r²SCAN+DMFT at 600 K with a fixed double counting run on Nb₂MnB₄ (Immm), double counting: fixed, bands: r2scan, kelvin: 600 finished: share of the density of states projected onto magnetic ions at the poorer gap edge in dynamical mean-field theory (0 if there is no gap or a wide band sets it) = 0.00 %